First-principles data

Within DFT-r2SCAN, Re at an Ta site in a-Ir45Ta55 (site-averaged) (remark: a learned potential made the glass) is found to have a Bader charge on the Re atom of -0.52 e, a volume of the Bader basin of Re of 17.2 Å³, a m_Re of 0 μ_B and a nearest-neighbour distance from Re of 2.61 Å. isolated Re atom on defective free-standing ML 1T-HfSe2 (one V_Se, upper Se sublayer) (adatom binding site reached from the lower side) was studied in r²SCAN+rVV10, where its Bader charge on the Re atom equals -0.30 e, its shortest rhenium–selenium distance equals 2.43 Å and its shortest rhenium–hafnium distance equals 2.73 Å.